Calculations on MoBr$_2$* on Si-terminated t-MoSi$_2$(112) with rev-vdW-DF2 yield a net QTAIM charge on the adsorbate of -0.76 e, a change in work function due to adsorption of one adsorbate per 1.24 nm² of 0.22 eV and a harmonic ν$_{max}$ of the adsorbate of 254 cm⁻¹. With RPBE//rev-vdW-DF2, we obtain for RuCp adsorbed on Al-terminated RuAl(100) (remark: the same calculation in rev-vdW-DF2 missed its lab check) an E$_{form}$ (ref. Ru(s), CH$_4$(g), H$_2$(g)) of 5.67 eV.